Calculated properties

Q: What does optB88-vdW give for the (11-20) facet of Co4 Cu1 Pt2 (#166) (slab thickness = 3.9 Å)?
A: The work function is 4.7 eV.

Q: What does hybrid DFT (HSE06) give for Be_Mg (6-fold site) in Mg2 O4 Pd1 (#74) (1 in every 16 substituted) (remark: doubtful: it includes the strain energy of another functional's geometry)?
A: The ΔE_sub is 1.4 eV.

Q: What does DFT (LDA) give for a neutral Mo-on-Te antisite (site 2 of 4) in MoTe2 (P-6m2) (48-atom cell) (remark: doubtful)?
A: The theoretical largest Eg near the Fermi energy is 0.234 eV.
Measurements on undoped MoTe2 (phase not stated) find a band gap of 1.0 eV (layer-type structure).

Q: What does hybrid DFT (HSE06) give for Ag1 Au1 Cu1 Ga2 (#42) (remark: doubtful: it includes the strain energy of another functional's geometry)?
A: The alloy formation enthalpy from the I4mm parent compounds Ag2CuGa2 and Au2CuGa2 is -12.16 meV per atom.